Q: What does RPBE on rescaled PBEsol geometries give for a kink site on a step edge running along [001] on the (110) face of W (Im-3m) (calculated on vicinal (10 5 -1) with 6.7 Å wide terraces and a kink–kink distance of 7.9 Å, no reconstruction) (remark: the same calculation in r2SCAN+rVV10 missed its lab check; negative in at least one functional, perhaps from numerical error or the kinks' interaction)?
A: The kink formation energy is -66 meV.